DFT results

HISS run on missing O atom near the interface of an Al2O3 film on In0.5Ga0.5As(110), in amorphous Al2O3, 0.3 Å from interface 1, where Al2O3 meets the top (110) surface of In0.5Ga0.5As (remark: one site in one model; includes a wider rearrangement of the stack; the carrier is trapped on other atoms nearby; the same calculation in HSE06 missed its lab check) finished: (+1/0) charge transition level above the VBM of In0.5Ga0.5As = 0.10 eV